transition-state theory on optB88-vdW//r²SCAN+rVV10 predicts that the reaction [C4H9O3P]H* + Hf(MeCp)2Me(OMe) → [C4H9O3P]Hf(MeCp)2(OMe)* + CH4 (Hf(MeCp)2Me(OMe) = methoxo(methyl)bis(methylcyclopentadienyl)hafnium) at a full inhibitor layer of butylphosphonic acid (bound by BuPO3H2 + OH* → PC4H10O3* + H2O; 3.4 per nm²), less one molecule per cell, on amorphous SiO2 with 4.1 OH/nm² (lateral cell area 1.45 nm², under 10 Pa of gas) (remark: not checked against measurements; from a constrained structure, not a true saddle; one patch of a glass that a learned potential made; the slab has a lower form; the true top may be higher; with estimated vibrations) has a log10 of the net rate per site in s⁻¹ at 150 °C, ignoring competing reactions of 2.7, a log10 of the net rate per site in s⁻¹ at 250 °C, ignoring competing reactions of 1.5 and a log10 of the net rate per site in s⁻¹ at 350 °C, ignoring competing reactions of 0.7.